Computed values

When an I atom (bonded to Si of the surface) of reacted SiH2I2 (split into H2ISi (on Ge) and I (on Si)) on Si0.5Ge0.5(100), with OH on each dimer's Si and H on its Ge, on alternate sides of the row (coverage 0.82 per nm²) is calculated with r2SCAN on r2SCAN+rVV10 geometries (remark: one random arrangement of the alloy; other products may be lower), the net Bader charge of the iodine atom in the ground state is -0.56 e, the Q_Bader of I (final state, incl. core-hole charge) is 0.06 e and the extra electrons in the adsorbate's Bader volumes with the core hole relative to the ground state (overestimate of charge transfer) is 0.31.